DFT (PBEsol) gives Ca2MgCo2 in C2/m a lattice constant a of 10.01 Å, a lattice constant b of 4.996 Å, a lattice constant c of 4.429 Å, a density of 3.721 g/cm³, a mean distance to the nearest neighbour of 2.644 Å and a mean distance from Co to its 3 nearest neighbours of 2.500 Å. hybrid DFT (HSE06) predicts that the YScN2(110) surface in I41/amd (6.6 Å slab) has a theoretical smallest direct gap of 1.968 eV. DFT (r2SCAN) predicts that Fe5Pt4Pd in P4/mmm has an energy of formation of -0.30 eV/atom. DFT (PBEsol) gives a sheet of WMoS3Se (remark: doubtful) an ionization energy of 5.47 eV. AM05 predicts that the point defect N_{C} (next to 6 Nb) in TiNbCAs in P-3m1 (substituted fraction x = 1/8) has a density of states within about 0.4 eV of the Fermi level of 0.303 states/eV per atom. DFT (PBEsol) gives the point defect Va_{N}× in Sr2N2Cl in C2/c (30-atom supercell, referenced to the pure elements) a defect formation energy of 0.67 eV. MGGAC predicts that the CaMgAg5(100) surface in I-4m2 (10.6 Å slab) has a theoretical band gap of 0.00 eV. DFT (PBEsol) gives AgHgSI in Pmma a theoretical widest gap near the Fermi level of 1.166 eV and a theoretical gap between filled and empty levels of 1.166 eV.